First-principles data

Within r2SCAN, V6O7F5 (space group Amm2) (Amm2 order with 60% unlike pairs) (remark: doubtful: it includes the strain energy of another functional's geometry) is found to have an energy per atom referenced to the Amm2-ordered phase with 62% unlike pairs of -0.005 meV/atom.